Simulation summary

Co2LiO4 in P2/m, No. 10 by r2SCAN+U+rVV10 -> theoretical electronic band gap 1.37 eV
C4Ta5W in R3m, No. 160 by PBE -> volume per atom 12.7 Å³/atom
BaAuF7 in P-1 by r²SCAN -> heat of formation -2.17 eV atom⁻¹
Os3W in Pnma, No. 62 by PBE -> mass per unit volume 21.23 g/cm^3, decomposition energy ΔEd (compound minus competing phases) 76 meV per atom, energy of cohesion 8.39 eV atom⁻¹, electronic density of states at the Fermi level N(EF) 0.82 per eV per atom
RbBaNiO3 in Cmce by r2SCAN+U -> maximum magnetic moment on an individual atom 1.81 μ_B, μ_0M_s 0.00 T, energy of the lowest non-ferromagnetic order relative to the ferromagnetic state -155 meV per magnetic atom
F6NaNiRb2 in I4/mmm, No. 139 by PBEsol -> bandwidth W of the frontier d states 1.81 eV, largest hopping integral in the frontier d bands 0.032 eV, energy spread of the frontier d-orbital levels 1.58 eV
HoLiP2S6 in P-31c, No. 163 by r2SCAN+rVV10 -> heat of formation -1.06 eV atom⁻¹
LuFe2Si2 in Pbcm by r²SCAN -> magnetic moment 0.00 Bohr magnetons per atom
NaSbTeSe in P212121 by diffusion Monte Carlo on cohesion (with LDA's fixed nodes) -> E_coh (DMC) 2.73 eV atom⁻¹
KLaO2 in P63/mmc by r2SCAN+rVV10 -> mass per unit volume 4.74 g/cm^3, decomposition energy ΔEd (compound minus competing phases) 10 meV per atom, energy of cohesion 5.61 eV atom⁻¹ [expt.: KLaO2 (α-NaFeO2 type, R-3m): density = 4.72 g/cm³ (X-ray density)]
B2O3-II by r2SCAN+U -> heat of formation -2.62 eV atom⁻¹ [expt.: B2O3 (α, hexagonal, P3121): formation enthalpy = -302 kcal/mol (298 K)]
GdLu3S6 in R3, No. 146 by PBE -> mass per unit volume 5.91 g/cm^3, decomposition energy ΔEd (compound minus competing phases) 24 meV per atom, energy of cohesion 5.48 eV atom⁻¹
Li2Mn3O8Rb3 in P2, No. 3 by r2SCAN+U -> mass per unit volume 3.35 g/cm^3
BiCuS3Sr in P4/nmm, No. 129 by HSE06 -> theoretical smallest direct gap 0.83 eV
BrCl2Mn in C2/m, No. 12 by r2SCAN+U+rVV10 -> volume per atom 25.0 Å³/atom
B2PtRh5 in Pmn2_1, No. 31 by r²SCAN -> magnetic moment 0.26 Bohr magnetons per atom
Ag3F in R-3m, no spin by r²SCAN -> volume per atom 15.4 Å³/atom
BeMnO4Pb in Pnma, No. 62 by r2SCAN+U -> elastic shear modulus 64 GPa, Young modulus 161 GPa
HgO in R-3, No. 148 by r2SCAN+rVV10 -> mass per unit volume 9.65 g/cm^3, energy of cohesion 2.11 eV atom⁻¹ [expt.: HgO (Pnma): density = 11.3 g/cm³, cohesive energy = 401.32 kJ/mol (298 K)]
CsCuHg2I6 in P2_1, No. 4 by r2SCAN+rVV10 -> heat of formation -0.58 eV atom⁻¹
Cu3K3Sb2 in R-3m, No. 166 by HSE06 -> volume per atom 29.2 Å³/atom
Cr2Cu2O5S2Sr3 in I4/mmm, No. 139 by r²SCAN -> mass per unit volume 5.37 g/cm^3, energy of cohesion 5.03 eV atom⁻¹
O9Pr4Ra3 in R3, No. 146 by PBEsol -> mass per unit volume 7.39 g/cm^3
Cl2Tl in I4_1/a, No. 88 by r²SCAN -> mass per unit volume 4.78 g/cm^3, decomposition energy ΔEd (compound minus competing phases) -9 meV per atom, energy of cohesion 2.57 eV atom⁻¹ [expt.: density = 4.64 g/cm³ (scheelite type)]